First-principles data

free-standing 2H-WS2 monolayer with an adsorbed S atom
functional: DFT-HSE06
remark: not checked against measurements
binding energy of the free neutral atom to the sheet (positive if bound): 1.52 eV

an adatom of H on free-standing monolayer 1T-SnSe2
functional: r²SCAN+rVV10
remark: depends on the cell's size; not checked against measurements
binding energy of the free neutral atom to the sheet (positive if bound): 1.64 eV

Mo adatom at the Se surface of suspended single-layer Janus 2H-MoSSe
functional: r²SCAN+rVV10
remark: the same atoms are lower as another defect; not checked against measurements
binding energy of the free neutral atom to the sheet (positive if bound): 0.89 eV

copper adatom on a single layer of InSe in vacuum, with no substrate
functional: rev-vdW-DF2
remark: the same atoms are lower as another defect; not checked against measurements
binding energy of the free neutral atom to the sheet (positive if bound): 1.58 eV